{"formula": "t-hafnium(IV) oxide", "xc": "DFT (PBEsol)", "energy relative to the P21/c structure [meV/atom]": 41.97}